PW6B95-D3(BJ)//ωB97X-D3(BJ) predicts that the post-reactive complex in the gas-phase reaction of RuF5 with H2O2 to give Ru(OOH)F4 and HF (spin multiplicity 4) (remark: not checked against measurements) has an enthalpy at 298 K relative to the separated reactants of -124.1 kJ/mol.
ωB97M-V//r2SCAN+rVV10 gives the ligand transfer F* + Zn(C2H5)2 → C2H5* + ZnF(C2H5), which hands C2H5 to a top Al atom (originally bonded to 2 O and 2 F) on F-terminated α-Al2O3(0001) (10.2 F/nm²) (surface unit cell of 1.37 nm²) (remark: not checked against measurements; the starting site has a lower form) an adsorption energy before reaction (negative if bound) of -0.74 eV, a reaction energy (from the separated reactants to the separated products) of 0.38 eV, a reaction energy (from the separated reactants to the adsorbed products, before desorption) of -0.78 eV and a desorption energy of the gaseous product of 1.16 eV.
LAK on r2SCAN geometries predicts that an O atom (of a hydroxyl; neighbours Zn at 2.02 Å (which has 4 O), In at 2.21 Å (6 O), In at 2.42 Å (5 O); H at 0.986 Å; 0.99 Å from the defect) at interstitial H (charge -1; as a hydroxyl; nearest metals Zn at 2.5 Å, Zn at 2.5 Å, Zn at 2.6 Å, Zn at 2.7 Å and In at 2.9 Å) in In-Zn-O in the amorphous phase (In:Zn at. ratio 1:5) (remark: such values missed their lab check; a learned potential made the glass; it may ionize in a larger cell; metals trap two of the electrons, and in HSE06 such forms are almost never as stable as charge +1; includes a lasting rearrangement of the glass) has a quadrupole coupling C_Q of ¹⁷O of -5.33 MHz and a field-gradient asymmetry η of 0.48.
r2SCAN-D4/SMD//B3LYP-D4 with 12 explicit outer waters gives the aqueous equilibrium [Pd(C2H8N2)(H2O)2]²⁺ ⇌ [Pd(C2H8N2)(OH)(H2O)]⁺ + H⁺ (ligand, in any protonation state: ethylenediamine) (remark: the same calculation in ωB97M-V/SMD missed its lab check; the method's mean absolute error on like measurements is 2.6 log units; a structure keeps a stray imaginary mode) a pKa at 25 °C of 2.5.
r2SCAN molecular dynamics gives the recoil ejection of ZnCl from the surface of OH-terminated a-InGaZnO4, reconstructed, then dosed with HCl at 3.4 nm⁻² (T = 0 K, supercell area 1.16 nm², one trajectory following a 5.227 eV outward normal recoil of the whole ZnCl species, with its Zn atom 1.08 Å deeper than the topmost atom and 2 Zn–O bonds to the surface) (remark: may be off, as the trajectory didn't conserve energy well; a learned potential made the glass) an angle of its flight from the normal (as the ZnCl(OH) comes clear) of 43 degrees, a kinetic energy of its lateral motion (as the ZnCl(OH) comes clear) of 0.35 eV, a kinetic energy of its rotation and vibration (as the ZnCl(OH) comes clear) of 0.57 eV, a kinetic energy of the slab (as the ZnCl(OH) comes clear) of 0.49 eV and a largest displacement in the slab (as the ZnCl(OH) comes clear) of 0.68 Å.
LAK on r2SCAN geometries gives an In atom (with a share of the trapped electrons; neighbours O at 2.18, 2.22, 2.24 and 2.34 Å; nearest metal In at 2.88 Å; 2.0 Å from the defect) at an O vacancy holding one H (charge -1; as H on metal; the missing O was bonded to 3 In and 1 Zn; nearest metals Zn at 1.7 Å, In at 1.9 Å, In at 2.0 Å, In at 2.4 Å and Ga at 3.7 Å) in non-crystalline In–Ga–Zn oxide with [In]:[Ga]:[Zn] = 2:1:1 (remark: such values missed their lab check, which had only other elements; a learned potential made the glass; it may ionize in a larger cell; metals trap two of the electrons, and in HSE06 such forms are almost never as stable as charge +1) a quadrupole coupling C_Q of ¹¹⁵In of -205 MHz and a field-gradient asymmetry η of 0.41.
r2SCAN gives a-Sn-Zn-O (Sn:Zn = 1:1) containing an H_i defect (averaged across sites, EF at the CBM, relative to half the H2 energy) (remark: a learned potential made the glass; not checked against measurements; some of its traps are shallow in r2SCAN, and may ionise in a larger cell) a formation energy (charge -1) of 0.58 eV.
r2SCAN+rVV10 on rescaled rev-vdW-DF2 geometries predicts that the Sc_Rh defect 2.3 Å beneath the Al/Rh-terminated (110) surface of RhAl (remark: the same calculation in rev-vdW-DF2 missed its lab check on pure metals) has a substitution energy (Sc taken from solid Sc, Rh returned to solid Rh) of 1.44 eV and a segregation energy (from the like site 4.3 Å deep, negative if this site is favored) of -1.09 eV.
LAK on r2SCAN geometries predicts that an O atom (bonded to 3 Ga; 3.56 Å from the defect) at interstitial H (charge +1; as a hydroxyl; nearest metals Ga at 2.5 Å, Ga at 2.5 Å, Ga at 2.8 Å, Zn at 3.1 Å and Zn at 3.3 Å) in Ga-Zn-O in the amorphous phase (Ga:Zn at. ratio 5:1) (remark: such values missed their lab check; a learned potential made the glass) has a quadrupole coupling C_Q of ¹⁷O of 5.89 MHz.
HSE06 ΔSCF on r2SCAN geometries gives the metal atom (of those within 4 Å) whose 1s level changes most at an O vacancy (charge +2) in non-crystalline In–Ga–Zn oxide with [In]:[Ga]:[Zn] = 1:1:2 (remark: not checked against measurements; a learned potential made the glass; without the cell's charged background, about 0.2 eV higher per unit of positive charge; some sites aren't minima in HSE06; most sites include a lasting rearrangement of the glass) a core-level Ga 2p binding-energy shift (relative to its element's mean in the defect-free film, mean over 6 sites where that is Ga) of 0.59 eV, a core-level Ga 2p binding-energy shift (relative to its element's mean in the defect-free film, lowest of 6 sites where that is Ga) of 0.29 eV and a core-level Ga 2p binding-energy shift (relative to its element's mean in the defect-free film, highest of 6 sites where that is Ga) of 1.15 eV.
r2SCAN gives an O atom (bonded to 3 In and 1 Ga; 3.91 Å from the defect) at interstitial H (charge -1; as H on metal; nearest metals In at 1.7 Å, In at 2.0 Å, In at 3.0 Å, In at 3.3 Å and In at 3.4 Å) in In-Ga-O in the amorphous phase (In:Ga at. ratio 3:1) (remark: not checked against measurements; a learned potential made the glass; usually not the lowest form at this charge; without the cell's charged background, about 0.2 eV higher per unit of positive charge; with the core hole its sign may differ) an initial-state O 1s binding-energy shift (relative to its element's mean in the defect-free film) of -0.01 eV and an initial-state O 1s binding-energy shift (relative to the same atom without the defect) of -0.04 eV.
r2SCAN predicts that O substituting for Si at the 30° Shockley partial in silicon (Fd-3m) (Burgers vector 1/6⟨112⟩, line along ⟨110⟩, glide plane (111), core structure: glide set, with its core atoms paired along the line, one defect per 15.4 Å of line) has a distance from O to its nearest atom (in the bulk, charge 0) of 1.69 Å, a Löwdin charge of O (in the bulk, charge 0) of -0.78 e and a relaxation volume (in the bulk, charge 0) of -13.0 Å³.
r2SCAN+rVV10 gives a single Ni adatom on single-layer WS2 with its in-plane lattice constant expanded by 1.5% in both directions a distance to the nearest S atom (at its lowest site) of 2.11 Å, a height above the clean surface's outermost atom (at its lowest site) of 0.94 Å, a Bader charge (at its lowest site) of 0.38 e and a magnitude of its Hirshfeld spin moment (at its lowest site) of 0.00 μB.
rev-vdW-DF2 on r2SCAN+rVV10 geometries predicts that one NO molecule in amorphous SiBCN with 8 at.% H (Si28B24N54C8H10 model) (at one cell's bottleneck, in a ring of 2 Si, 5 B, 2 C and 5 N atoms, centred 1.23 Å from the nearest atom of the undisturbed glass, closest contact O to H 1.81 Å) (remark: not checked against measurements; the glass is a bond-switching model; the search can miss sites where the gas takes an electron or reacts; for the intact gas, which may also react with the glass) has a barrier to permeation (highest point of the easiest path through the glass, relative to the free gas) of 1.47 eV and a barrier to diffusion (highest point of the easiest path through the glass, relative to the lowest site) of 1.90 eV.
HSE06 gives the Zr–C complex (ZrHf–CO) in hafnium dioxide (Pca21) (charge +1, spin 1/2, on the O site with 4 Hf at a mean 2.18 Å, about C1 symmetry, nucleus: Hf with 7 O at 2.03 to 2.25 Å, 4.51 Å from the atom with the most spin) (remark: the electron may be partly the host's own) a net spin on the atom (in its Voronoi cell) of 0.005 electrons, a net p spin on the atom (in its PAW sphere) of 0.001 electrons and a net d spin on the atom (in its PAW sphere) of 0.005 electrons.
LDA on r2SCAN+rVV10 geometries gives a shorted capacitor of tetragonal (P4mm) PbTiO3 (001) on SrO-ended SrRuO3(001) and under SrO-ended SrMoO3(001) (17 cation planes thick, ending in TiO2, cubic perovskite SrRuO3 and cubic perovskite SrMoO3 strained to fit the film, abrupt single-domain model, polarized away from the top interface, reached by spontaneous reversal from the opposite polarity) (remark: the same calculation in HSE06 missed its lab check; carriers spilled into the film in r2SCAN+rVV10, so barriers and fields reflect a pinned band edge, not the interface) an electron barrier (interface that the polarization points away from) of 0.55 eV, an electron barrier (interface that the polarization points toward) of -0.31 eV, a hole barrier (interface that the polarization points away from) of 1.02 eV and a hole barrier (interface that the polarization points toward) of 1.88 eV.
r2SCAN predicts that a Ga atom (bonded to 4 O; 3.99 Å from the defect) at an O vacancy (charge 0; the missing O was bonded to 3 In and 2 Zn; nearest metals In at 1.5 Å, In at 2.3 Å, In at 2.4 Å, Zn at 2.4 Å and Zn at 2.5 Å) in non-crystalline In–Ga–Zn oxide with [In]:[Ga]:[Zn] = 4:1:1 (remark: not checked against measurements; a learned potential made the glass; with the core hole its sign may differ) has an initial-state Ga 1s binding-energy shift (relative to its element's mean in the defect-free film) of 0.19 eV and an initial-state Ga 1s binding-energy shift (relative to the same atom without the defect) of 0.14 eV.
r2SCAN gives InGaZnO4 (R3m) with W on 6.25% of the Zn sites (7.7×10²⁰ cm⁻³) (crystal with Ga and Zn in separate layers, periodic array of neutral dopants, at the undoped r2SCAN lattice, site symmetry 3m, no spin-orbit coupling) (remark: not checked against measurements) a Fermi level above the conduction band edge of 1.402 eV.
HSE06 ΔSCF gives an In atom (bonded to 4 O at 2.08 to 2.16 Å and 1 N at 2.19 Å; bonded to the added N; 6.4 Å into the amorphous In3GaZn2O8 from the interface) at an O vacancy with added N (charge +1; 7.0 Å into the amorphous In3GaZn2O8 from the interface) in a stack of a-Al2O3 on a-In3GaZn2O8 (remark: atoms' shifts narrowly missed their lab check; one small model of the interface; includes a wider rearrangement of the stack) a core-level In 3d binding-energy shift (relative to the same atom without the defect) of 0.44 eV.
LAK on r2SCAN geometries predicts that InSb (space group F-43m) doped with 4.5×10²⁰ cm⁻³ Ge occupying 3.12% of the Sb sublattice (periodic dopant array, charge state q = 0, cell fixed to the undoped r2SCAN+rVV10 lattice, no SOC) (remark: not checked against measurements) has a number of free holes per dopant of 1.
PBEsol predicts that Si atom migration along the coincidence-matched Al(111)/TiN(111) heterointerface with Ti-terminated TiN (near-coincidence 13:12 cell, rotated through 16.1°, TiN layer under -1.7% and -1.7% in-plane strain) (remark: the same calculation in r2SCAN missed its lab check; an idealized interface) has an activation energy including any defect formation (along [-101]) of 1.45 eV and an activation energy including any defect formation (along [1-21]) of 1.45 eV.
r2SCAN+rVV10//rev-vdW-DF2 gives *CH3CH(CH3)OH → *CH3CH(CH2)OH + *H on C6H6*-precovered Mo(110), 1.7 C6H6* nm⁻² (1.75 nm² surface supercell) (remark: the same calculation in rev-vdW-DF2 missed its lab check on clean surfaces' barriers; the clean surface's cell may differ in width) an energy of the transition state less that on the clean surface, both relative to the gas of 0.54 eV.
DD-r2SCAN predicts that the P–Hf complex (PGe–HfGe) in α-quartz germanium oxide (P3121) (ground-state configuration in each charge state) (remark: not checked against measurements) has a lowest principal value of the elastic dipole (positive if it expands the crystal) (charge +1, Fermi level at the valence band top) of -2.0 eV, a middle principal value of the elastic dipole (positive if it expands the crystal) (charge +1, Fermi level at the valence band top) of 2.1 eV and a highest principal value of the elastic dipole (positive if it expands the crystal) (charge +1, Fermi level at the valence band top) of 6.2 eV.
r2SCAN+rVV10//rev-vdW-DF2 gives AlI3(ads) → AlI2(ads) + I(ads) over Cp-precovered (3.7 per nm²) Al/Ni-terminated NiAl(110) (1.64 nm² surface supercell) (remark: the same calculation in rev-vdW-DF2 missed its lab check on clean surfaces' barriers; the barrier may be too high, as the path starts above the reactants' lowest state; the saddle has no imaginary mode on a rigid slab; it binds differently on the clean surface; the clean surface's cell may differ in width; the clean surface's value is doubtful) an energy of the transition state less that on the clean surface, both relative to the gas of 2.54 eV.